Simulation summary

monoclinic ZrO2, substitutional chlorine on the oxygen site, charge 0, spin 1/2, on the O site with 3 Zr at a mean 2.09 Å, about C1 symmetry, nucleus: Zr with 7 O at 2.03 to 2.32 Å, 4.02 Å from the atom with the most spin by DD-PBE0 on HSE06 geometries (remark: hardly checked against measurements for such a metal; much of the isotropic part may be the PAW potential's error; the isotropic part is numerically unsure by about 3 MHz; the orbital term is left out, and may be large; the isotropic part lacks core polarization) -> isotropic ⁹¹Zr hyperfine coupling a 5.22 MHz
monoclinic HfZrO4 (Pc, #7), missing oxygen atom, polar orthorhombic phase, Hf and Zr in alternate (001) planes, charge -1, spin 1/2, on the O site with 2 Hf and 2 Zr at a mean 2.19 Å, about C1 symmetry, nucleus: Zr with 6 O at 2.10 to 2.42 Å, with the most spin by HSE06 hybrid DFT (remark: hardly checked against measurements for such a metal; much of the isotropic part may be the PAW potential's error; the isotropic part is numerically unsure by about 3 MHz; the orbital term is left out, and may be large; the isotropic part lacks core polarization) -> isotropic ⁹¹Zr hyperfine coupling a 36.4 MHz